S-for-Cu substitution at the metastable form of the commensurate interface of Al-terminated θ-phase CuAl2(001) with N-terminated WC-structured TaN(0001), A = 1.08 nm² per solute, coincidence lattice of 3:15 surface meshes, azimuthal rotation 15°, TaN strained by 0.1% and -3.7% / DFT (r2SCAN) (remark: not checked against measurements; an idealized interface, with no sites tried inside the TaN; the clean interface may be only metastable; a lower structure may exist; the fracture surfaces are metastable; a lower, rearranged form isn't counted; may depend strongly on the coverage; the conductor would break within itself first) / free-surface segregation energy from its most stable form, off the lattice sites beside an empty Cu site, in bulk CuAl2 (negative if bound) (solute on the CuAl2 fracture surface) -2.68 eV